With HSE, we obtain for ZnO (wurtzite), Ca content 16.7% of cation sites (σ = 0, single SQS configuration, Zn$_{40}$Ca$_8$O$_{48}$) (remark: the same calculation in r2SCAN+rVV10 missed its lab check) a high-frequency dielectric constant perpendicular to the c axis of 3.58 and an ε$_{zz}$^∞ (z ∥ c) of 3.61. Calculations on wurtzite GaN with 2.08% Li and 4.17% Hf on the cation sublattice (σ = 0, single SQS configuration, Ga$_{45}$Hf$_2$LiN$_{48}$) with GGA-PBEsol (remark: the same calculation in r2SCAN+rVV10 missed its lab check) yield a high-frequency dielectric constant perpendicular to the c axis of 5.95 and an ε$_{zz}$^∞ (z ∥ c) of 6.16. With GGA-PBEsol, we obtain for wurtzite AlN with 16.7% Zn and 16.7% Ti on the cation sublattice ((0001) film, -3% biaxial strain, one Al$_{32}$Zn$_8$Ti$_8$N$_{48}$ SQS) (remark: the same calculation in r2SCAN+rVV10 missed its lab check) a high-frequency dielectric constant perpendicular to the c axis of 5.81 and an ε$_{zz}$^∞ (z ∥ c) of 6.17. With HSE, we obtain for wurtzite GaN with 8.33% Ca and 8.33% Ge on the cation sublattice (σ = 0, single SQS configuration, Ga$_{40}$Ca$_4$Ge$_4$N$_{48}$) (remark: the same calculation in r2SCAN+rVV10 missed its lab check) a high-frequency dielectric constant perpendicular to the c axis of 5.16 and an ε$_{zz}$^∞ (z ∥ c) of 5.29. With r²SCAN, we obtain for wurtzite AlN with 16.7% Zn and 16.7% Zr on the cation sublattice ((0001) film, -2% biaxial strain, one Al$_{32}$Zn$_8$Zr$_8$N$_{48}$ SQS) (remark: the same calculation in r2SCAN+rVV10 missed its lab check) a high-frequency dielectric constant perpendicular to the c axis of 5.21 and an ε$_{zz}$^∞ (z ∥ c) of 5.42. With LDA, we obtain for wurtzite Al0.67Sc0.33N with Y on 16.7% of the cation sites ((0001) film at +1% biaxial strain, one quasi-random Al24Sc16Y8N48 cell) (remark: the same calculation in r2SCAN+rVV10 missed its lab check) a high-frequency dielectric constant perpendicular to the c axis of 5.94 and an ε$_{zz}$^∞ (z ∥ c) of 6.27. Calculations on wurtzite GaN with 8.33% Mg and 8.33% Ti on the cation sublattice ((0001) film, +2% biaxial strain, one Ga$_{40}$Mg$_4$Ti$_4$N$_{48}$ SQS) with r²SCAN (remark: the same calculation in r2SCAN+rVV10 missed its lab check) yield a high-frequency dielectric constant perpendicular to the c axis of 5.74 and an ε$_{zz}$^∞ (z ∥ c) of 5.88. With r²SCAN, we obtain for wurtzite AlN with Gd on 8.33% of the cation sites ((0001) film at -1% biaxial strain, one quasi-random Al44Gd4N48 cell) (remark: the same calculation in r2SCAN+rVV10 missed its lab check) a high-frequency dielectric constant perpendicular to the c axis of 4.49 and an ε$_{zz}$^∞ (z ∥ c) of 4.67. With r²SCAN, we obtain for GaN (wurtzite), Sc content 33.3% of cation sites (σ = 0, single SQS configuration, Ga$_{32}$Sc$_{16}$N$_{48}$) (remark: the same calculation in r2SCAN+rVV10 missed its lab check) a high-frequency dielectric constant perpendicular to the c axis of 5.73 and an ε$_{zz}$^∞ (z ∥ c) of 5.91. With LDA, we obtain for GaN (wurtzite), La content 41.7% of cation sites (σ = 0, single SQS configuration, Ga$_{28}$La$_{20}$N$_{48}$) (remark: the same calculation in r2SCAN+rVV10 missed its lab check) a high-frequency dielectric constant perpendicular to the c axis of 7.89 and an ε$_{zz}$^∞ (z ∥ c) of 7.78. With r²SCAN, we obtain for AlN (wurtzite), B content 4.17% of cation sites ((0001) film, 0% biaxial strain, one Al$_{46}$B$_2$N$_{48}$ SQS) (remark: the same calculation in r2SCAN+rVV10 missed its lab check) a high-frequency dielectric constant perpendicular to the c axis of 4.22 and an ε$_{zz}$^∞ (z ∥ c) of 4.40. With r²SCAN, we obtain for GaN (wurtzite), La content 8.33% of cation sites ((0001) film, -2% biaxial strain, one Ga$_{44}$La$_4$N$_{48}$ SQS) (remark: the same calculation in r2SCAN+rVV10 missed its lab check) a high-frequency dielectric constant perpendicular to the c axis of 5.68 and an ε$_{zz}$^∞ (z ∥ c) of 5.98. With r²SCAN+rVV10, we obtain for wurtzite AlN with 4.17% Ca and 4.17% Si on the cation sublattice (σ = 0, single SQS configuration, Al$_{44}$Ca$_2$Si$_2$N$_{48}$) (remark: this method missed its lab check) a high-frequency dielectric constant perpendicular to the c axis of 4.27 and an ε$_{zz}$^∞ (z ∥ c) of 4.44. Calculations on wurtzite ZnO:Si with 2.08% cation-site substitution and 2.08% of cation sites vacant for charge compensation (σ = 0, single SQS configuration, Zn$_{46}$SiO$_{48}$) with HSE (remark: the same calculation in r2SCAN+rVV10 missed its lab check) yield a high-frequency dielectric constant perpendicular to the c axis of 3.65 and an ε$_{zz}$^∞ (z ∥ c) of 3.71. With r²SCAN, we obtain for ZnO (wurtzite), Mg content 16.7% of cation sites ((0001) film, +3% biaxial strain, one Zn$_{40}$Mg$_8$O$_{48}$ SQS) (remark: the same calculation in r2SCAN+rVV10 missed its lab check) a high-frequency dielectric constant perpendicular to the c axis of 4.00 and an ε$_{zz}$^∞ (z ∥ c) of 4.00. With r²SCAN, we obtain for GaN (wurtzite), Er content 25% of cation sites (σ = 0, single SQS configuration, Ga$_{36}$Er$_{12}$N$_{48}$) (remark: the same calculation in r2SCAN+rVV10 missed its lab check) a high-frequency dielectric constant perpendicular to the c axis of 5.82 and an ε$_{zz}$^∞ (z ∥ c) of 5.92.